DFT results

lead(II) selenide [Cmcm], 2D slab, 3 layers
functional: rev-vdW-DF2
mean distance to the nearest neighbour: 2.836 Å
height between the outermost atoms: 14.84 Å
mean spacing of the layers: 5.997 Å

anatase-type zirconium dioxide [I41/amd], (1 1 0) facet, 4.2 Å film
functional: DFT-PBEsol
mean distance to the nearest neighbour: 1.960 Å
distance between the film's outermost nuclei: 2.911 Å
shortest distance between two atoms: 1.920 Å

Ag2Sc [I4/mmm], (1 0 0) facet, 5.4 Å film
functional: DFT-PBE
mean distance to the nearest neighbour: 2.891 Å
distance between the film's outermost nuclei: 3.531 Å
shortest distance between two atoms: 2.877 Å

NiPdSi2 [Pmc21], (0 1 0) facet, 5.9 Å film
functional: DFT-PBE
mean distance to the nearest neighbour: 2.354 Å
distance between the film's outermost nuclei: 4.806 Å
shortest distance between two atoms: 2.320 Å

GaInN2 [R-3m], (10-10) surface, 3.6 Å film
functional: DFT-PBEsol
mean distance to the nearest neighbour: 2.035 Å
distance between the film's outermost nuclei: 3.636 Å
shortest distance between two atoms: 1.919 Å

GeNi2Si [P21/m], (0 0 1) facet, 5.8 Å film
functional: DFT-PBE
mean distance to the nearest neighbour: 2.303 Å
distance between the film's outermost nuclei: 4.565 Å
shortest distance between two atoms: 2.267 Å

MoS3TeW [Pmn21], 2D slab, 1 layer
functional: PBE+D3(BJ)
mean distance to the nearest neighbour: 2.451 Å
height between the outermost atoms: 3.516 Å
lattice constant a: 3.247 Å
lattice constant b: 5.572 Å

fluorite cadmium(II) fluoride, (1 1 1) facet, 9.3 Å film
functional: DFT-r2SCAN
mean distance to the nearest neighbour: 2.341 Å
distance between the film's outermost nuclei: 7.830 Å
shortest distance between two atoms: 2.340 Å

cubic sodium bismuthide, (1 1 0) facet, 16.1 Å film
functional: DFT-PBEsol
mean distance to the nearest neighbour: 3.197 Å
distance between the film's outermost nuclei: 14.16 Å
shortest distance between two atoms: 3.147 Å

metallic lead, (001) thin film, about 7 Å thick, with Bi for the outermost Pb
functional: DFT-PBEsol
mean distance to the nearest neighbour: 3.432 Å
height between the outermost atoms: 4.773 Å
distance from a replaced site to the nearest atom of the rest of the film: 3.432 Å

potassium phosphide [P63/mmc], (0001) facet, 9.7 Å film
functional: DFT (LDA)
mean distance to the nearest neighbour: 3.220 Å
distance between the film's outermost nuclei: 8.186 Å
shortest distance between two atoms: 3.165 Å

Mo2SSe3 [P21/m], 2D slab, 2 layers
functional: PBE+D3(BJ)
mean distance to the nearest neighbour: 2.463 Å
height between the outermost atoms: 9.807 Å
mean spacing of the layers: 6.366 Å

Cu4OS [P-43m], (1 1 0) facet, 6.4 Å film
functional: DFT-PBEsol
mean distance to the nearest neighbour: 1.925 Å
distance between the film's outermost nuclei: 4.269 Å
shortest distance between two atoms: 1.871 Å

AgInNi [I4mm], (1 0 0) facet, 9.4 Å film
functional: DFT-PBEsol
mean distance to the nearest neighbour: 2.552 Å
distance between the film's outermost nuclei: 7.823 Å
shortest distance between two atoms: 2.404 Å

Mn3Pt [P63/mmc], (0001) facet, 5.9 Å film
functional: DFT (LDA)
remark: doubtful
mean distance to the nearest neighbour: 2.323 Å
distance between the film's outermost nuclei: 3.900 Å
shortest distance between two atoms: 2.213 Å

BrCl3Li4 [C2/m], (0 1 0) facet, 7.3 Å film
functional: DFT-PBEsol
remark: doubtful
mean distance to the nearest neighbour: 2.378 Å
shortest distance between two atoms: 2.332 Å

HZO [P21/m], (0 1 0) facet, 5.4 Å film
functional: DFT-PBE
mean distance to the nearest neighbour: 2.035 Å
distance between the film's outermost nuclei: 4.867 Å
shortest distance between two atoms: 1.996 Å

beta-gold monoselenide, (0 1 0) facet, 5.6 Å film
functional: DFT-PBEsol
mean distance to the nearest neighbour: 2.461 Å
distance between the film's outermost nuclei: 4.194 Å
shortest distance between two atoms: 2.404 Å

Co9Cu [Amm2], (0 1 0) facet, 18.8 Å film
functional: DFT-PBE
mean distance to the nearest neighbour: 2.452 Å
distance between the film's outermost nuclei: 17.37 Å
shortest distance between two atoms: 2.394 Å

NbSiC2 [R3m], (11-20) surface, 8.0 Å film
functional: DFT-r2SCAN
mean distance to the nearest neighbour: 1.902 Å
distance between the film's outermost nuclei: 6.505 Å
shortest distance between two atoms: 1.804 Å

α-quartz silicon dioxide, (0001) facet, 9.1 Å film
functional: DFT-r2SCAN
mean distance to the nearest neighbour: 1.584 Å
distance between the film's outermost nuclei: 8.215 Å
shortest distance between two atoms: 1.513 Å

HgLi3 [Fm-3m], (110) surface, 4.6 Å film
functional: DFT-PBE
mean distance to the nearest neighbour: 2.847 Å
distance between the film's outermost nuclei: 3.098 Å
shortest distance between two atoms: 2.830 Å

CuNiZn2 [Pmmm], (1 1 0) facet, 8.3 Å film
functional: DFT-PBEsol
mean distance to the nearest neighbour: 2.490 Å
distance between the film's outermost nuclei: 6.551 Å
shortest distance between two atoms: 2.438 Å

NbP [I41md], (110) surface, 7.1 Å film
functional: DFT-PBE
mean distance to the nearest neighbour: 2.465 Å
distance between the film's outermost nuclei: 6.046 Å
shortest distance between two atoms: 2.391 Å